MnFe3VO8 (space group Cm) was studied in r²SCAN, where its mass per unit volume equals 4.63 g/cm^3, its energy above the lowest-energy combination of other phases equals 137 meV per atom and its cohesive energy equals 5.29 eV/atom.
Within r2SCAN+rVV10, Rb₂AgRhBr₆ (space group P3̄m1, no. 164) is found to have a mass per unit volume of 4.67 g/cm^3, an energy above the lowest-energy combination of other phases of 19 meV per atom and a cohesive energy of 3.07 eV/atom.
YHfPt2In (space group P42/mnm) was studied in r²SCAN, where its mass per unit volume equals 12.61 g/cm^3, its energy above the lowest-energy combination of other phases equals 79 meV per atom, its cohesive energy equals 5.93 eV/atom and its Fermi-level density of states equals 0.59 per eV per atom.
Within r2SCAN+rVV10, Na₂BiSb (space group P2₁/c, no. 14) is found to have a compression modulus of 22 GPa.
Zn₃MnSe₄ (space group P4̄3m, no. 215) was studied in r²SCAN, where its enthalpy of formation equals -0.9 eV/atom.
Na₃AuO₂ (space group Ibam, no. 72) was studied in r²SCAN, where its net spin moment equals 0.0 μB/atom.
Within r²SCAN, CsCu3Se2 (space group P-3m1) is found to have a net spin moment of 0.0 μB/atom.
Be7BP3 (space group Amm2) was studied in r2SCAN+rVV10, where its volume equals 11 Å^3/atom.
Within optB86b-vdW, YOBr (space group P4/nmm, no. 129) is found to have a calculated bandgap energy of 4.4 eV.
Within HSE, Cu5ScS4 (space group Pm) is found to have a calculated bandgap energy of 1.5 eV.
Ca₃Ag₂Al₇ (space group R3̄m, no. 166) was studied in GGA-PBE, where its mass per unit volume equals 3.54 g/cm^3, its energy above the lowest-energy combination of other phases equals -15 meV per atom, its cohesive energy equals 3.22 eV/atom and its Fermi-level density of states equals 0.42 per eV per atom.
Within GGA-PBE, SrPtSi3 (space group I4mm) is found to have a calculated bandgap energy of 0.0 eV.